Computed values

Mn2FeB4 (Immm) by r2SCAN → calculated energy gap 0.00 eV
Ca2LaTaO6 (P-1) by HSE06 → calculated energy gap 5.67 eV